Compound & Case & Theory & Remark & Result \\
\hline
a-SiO$_{2}$ slab with 4.1 surface OH per nm² & reaction O-H* + AlMe2(OiPr) → O-AlMe(OiPr)* + CH4 (AlMe2(OiPr) = isopropoxodimethylaluminium), 1.45 nm² cell & HSE06-D3(BJ)//r2SCAN+rVV10 & r2SCAN+rVV10 missed its lab check on barriers; one patch of a glass that a learned potential made; the adsorbed and transition states count from slightly different forms of the surface; the slab has a lower form & ΔE‡ (from the adsorbed state) 0.70 eV \\
Si(100)-(2×1):H with one H on each dimer atom & etch step (*Si)2(*SiH)SiH + H2(g) → (*Si)2SiH2 + *SiH2 (H2 breaking the Si-Si dimer bond), 1.18 nm² cell & rev-vdW-DF2//r2SCAN+rVV10 & r2SCAN+rVV10 missed its lab check on barriers & ΔE‡ relative to the adsorbed state 2.46 eV; energy of the transition state relative to the isolated reactants 2.41 eV; barrier height for the reverse reaction 2.58 eV; maximum energy climb along the reaction path, from any state to a later one 2.46 eV \\